Calculated properties

[HSE06] InGa3P3As (Amm2), +0.5% uniaxial deformation along [001] (remark: without LO-TO splitting): highest zone-center phonon = 365 cm⁻¹